{"formula": "Al1 C2 In1 Ti6", "sg": "Pmma", "xc": "DFT (PBEsol)", "N(E) within ~0.4 eV of EF [states/eV per atom]": 0.667}
{"formula": "Hf1 Nb1 O4", "sg": "P21/c", "xc": "DFT (PBE)", "remark": "doubtful", "N(E) within ~0.4 eV of EF [states/eV per atom]": 0.514}
{"formula": "In6 N5 P1", "sg": "P3m1", "case": "+1.6% biaxial strain in the (0001) plane, other dimensions held", "xc": "DFT (LDA)", "N(E) within ~0.4 eV of EF [states/eV per atom]": 0.067}
{"formula": "Pt3ZnO4", "sg": "Pm-3n", "case": "on the lattice of Pd3ZnO4", "xc": "DFT (LDA)", "N(E) within ~0.4 eV of EF [states/eV per atom]": 0.252}
{"formula": "ordered W0.5Mo0.5Te2", "sg": "Pmn21", "xc": "DFT (r2SCAN)", "N(E) within ~0.4 eV of EF [states/eV per atom]": 0.281}
{"formula": "C3 Hf1 Mo1 Ta1", "sg": "P3m1", "xc": "DFT (PBEsol)", "N(E) within ~0.4 eV of EF [states/eV per atom]": 0.376}
{"formula": "Ta2 Ti1 W1", "sg": "C2/m", "case": "C2/m order with 67% unlike pairs", "xc": "PW91", "N(E) within ~0.4 eV of EF [states/eV per atom]": 1.257}
{"formula": "Cu1 Mo2", "sg": "P-3m1", "case": "on the lattice of Co2Cu", "xc": "DFT (LDA)", "N(E) within ~0.4 eV of EF [states/eV per atom]": 0.756}
{"formula": "Cr2 N2 Nb1 W1", "sg": "P4/nmm", "case": "-1.5% biaxial strain in the (100) plane", "xc": "DFT (r2SCAN)", "N(E) within ~0.4 eV of EF [states/eV per atom]": 0.380, "E_strain [meV/atom]": 8.565, "average in-plane stress (tensile positive) [GPa]": -8.673}
{"formula": "Au1 Cu5 Sn6", "sg": "C2/m", "xc": "DFT (PBE)", "N(E) within ~0.4 eV of EF [states/eV per atom]": 0.357}
{"formula": "Nb1 O8 Zr3", "sg": "I4/mmm", "xc": "DFT (PBEsol)", "remark": "doubtful", "N(E) within ~0.4 eV of EF [states/eV per atom]": 0.333}
{"formula": "Cr4 Fe1 Mn1 S8", "sg": "F-43m", "case": "-2% uniaxial strain along [110]", "xc": "DFT (PBEsol)", "remark": "not the ground state; doubtful: the average over energy may be far from the value at the Fermi level itself, and can even change the other way", "N(E) within ~0.4 eV of EF [states/eV per atom]": 0.527, "spin polarization near the Fermi level [%]": -21.48}